{"formula": "L12 Fe₃Ga", "case": "↑↓↑↓ spin stacking of (111) planes", "xc": "DFT-PBE", "density of states within about 0.4 eV of the Fermi level [states/eV per atom]": 1.077, "largest spin moment on one atom [μB]": 1.751, "experiment": "Fe3Ga (Fm-3m): ordered moment = 1.5 μB (for Fe, 298 K, site A)"}